First-principles data

Crystal, System, Method, Remark, Result
"hydroxylated monoclinic HfO2(-111), with 2.3 terminal OH and 2.3 bridging OH per nm²", "band of the bend of OH bonded to two Hf (the higher in wavenumber of 2 such; 2 modes per cell) at the reacting site before the step O-H* + MoOCl4 → O-MoOCl3* + HCl, 1.3 nm² cell", r2SCAN+rVV10, "such values missed their lab check in r2SCAN+rVV10; other bonds also changed, which the equation doesn't show", harmonic wavenumber of the band's lowest mode 1081 cm-1; harmonic wavenumber of the band's highest mode 1089 cm-1
β-Si3N4(0001) with 6.0 NH2 and 6.0 NH per nm², "band of the wag of BH2 bonded to B and N (the lower in wavenumber of 2 such; 2 modes per cell) at the reacting site after the step N-H* + B2H6 → N-B2H5* + H2, 1.5 nm² cell", r2SCAN+rVV10, such values missed their lab check in r2SCAN+rVV10; the product may have lower forms, harmonic wavenumber of the band's lowest mode 971 cm-1; harmonic wavenumber of the band's highest mode 1000 cm-1
clean Mo(110), "band of the antisymmetric deformation of CH3 bonded to N (the higher in wavenumber of 2 such; 2 modes per cell) at the reacting site before the step NMe2* → MeN=CH2* + H* (earlier: NMe2 is adsorbed alone), simulation cell of 1.1 nm²", r2SCAN+rVV10, such values missed their lab check in r2SCAN+rVV10, harmonic wavenumber of the band's lowest mode 1466 cm-1; harmonic wavenumber of the band's highest mode 1477 cm-1
"4H-SiC(0001), with one H on each top Si atom", "band of the bend of SiH bonded to three C (8 modes per cell) at the reacting site after the step Si-H* + Hf(NMe2)4 → Si-Hf(NMe2)3* + HNMe2, 1.0 nm² cell", r2SCAN+rVV10, "the product may have lower forms; less sure, as it couples to atoms that were held", harmonic wavenumber of the band's lowest mode 770 cm-1; harmonic wavenumber of the band's highest mode 802 cm-1
GaN(0001) surface with 75% of the surface Ga sites terminated by OH and 25% by H2O, "band of the Ga-O stretch of OH2 bonded to Ga (mixed with the torsion of OH bonded to Ga; 4 modes per cell), simulation cell of 1.0 nm²", r2SCAN+rVV10, the slab has an unscreened polarization field, harmonic wavenumber of the band's lowest mode 469 cm-1; harmonic wavenumber of the band's highest mode 489 cm-1
amorphous SiO2 with a surface OH density of 4.1 nm⁻², "band of the antisymmetric Si-O stretch of O bonded to two Si (mixed with the Si-O stretch of OH bonded to Si; bend of OH bonded to Si; the lower in wavenumber of 2 such; 2 modes per cell) at the reacting site after the step O-H* + O-Si(nPr)Cl2* → (O)2Si(nPr)Cl* + HCl (earlier: Si(nPr)Cl3 binds at O-H and loses Cl as HCl), simulation cell of 1.5 nm²", r2SCAN+rVV10, "such values missed their lab check in r2SCAN+rVV10; one small patch, and a learned potential made the glass; the product may have lower forms", harmonic wavenumber of the band's lowest mode 944 cm-1; harmonic wavenumber of the band's highest mode 963 cm-1; harmonic wavenumber (as seen by a field normal to the surface) 961 cm-1; harmonic wavenumber (as seen by a field parallel to the surface) 950 cm-1
"θ-TaN(0001), with a full layer of NH in the places of the next N", "band of the N-H stretch of NH bonded to three Ta (12 modes per cell), simulation cell of 0.9 nm²", r2SCAN+rVV10, such values missed their lab check in r2SCAN+rVV10; an idealized termination, harmonic wavenumber of the band's lowest mode 3503 cm-1; harmonic wavenumber of the band's highest mode 3508 cm-1
bare Ir(111), "band of the rock of CH3 bonded to N (the 3rd highest in wavenumber of 3 such; 5 modes per cell) at the reacting site after the step Ti(NMe2)4 → Ti(NMe2)3* + NMe2*, 1.0 nm² cell", r2SCAN+rVV10, such values missed their lab check in r2SCAN+rVV10; the product may have lower forms, harmonic wavenumber of the band's lowest mode 1067 cm-1; harmonic wavenumber of the band's highest mode 1085 cm-1
clean Rh(111), "band of the antisymmetric deformation of CH3 bonded to In (4 modes per cell) at the reacting site after the step InMe3 → InMe2* + Me*, simulation cell of 1.0 nm²", r2SCAN+rVV10, such values missed their lab check in r2SCAN+rVV10; the product may have lower forms, harmonic wavenumber of the band's lowest mode 1414 cm-1; harmonic wavenumber of the band's highest mode 1434 cm-1
clean Cu(111), "band of the bend of CH bonded to two C and Ru (mixed with the C-C stretch of CH bonded to two C and Ru; the 4th highest in wavenumber of 6 such; 2 modes per cell) at the reacting site after the step RuCp2 → Ru(C5H5)* + C5H5*, simulation cell of 0.9 nm²", r2SCAN+rVV10, such values missed their lab check in r2SCAN+rVV10; the product may have lower forms, harmonic wavenumber of the band's lowest mode 1003 cm-1; harmonic wavenumber of the band's highest mode 1007 cm-1
"a-Si2N2O with 1.7 NH2, 3.4 OH and 3.4 NH surface sites per nm²", "band of the Si-O stretch of OH bonded to Si (the higher in wavenumber of 2 such; 3 modes per cell), simulation cell of 1.2 nm²", r2SCAN+rVV10, "such values missed their lab check in r2SCAN+rVV10; one small patch, and a learned potential made the glass", harmonic wavenumber of the band's lowest mode 945 cm-1; harmonic wavenumber of the band's highest mode 965 cm-1; harmonic wavenumber (as seen by a field normal to the surface) 946 cm-1; harmonic wavenumber (as seen by a field parallel to the surface) 962 cm-1
"hydroxylated α-Al2O3(0001), with 15.3 bridging OH per nm²", "band of the bend of OH bonded to two Al (the 3rd highest in wavenumber of 4 such; 4 modes per cell) at the reacting site after the step O-H* + MoCl5 → O-MoCl4* + HCl, 1.4 nm² cell", r2SCAN+rVV10, such values missed their lab check in r2SCAN+rVV10; the product may have lower forms, harmonic wavenumber of the band's lowest mode 874 cm-1; harmonic wavenumber of the band's highest mode 892 cm-1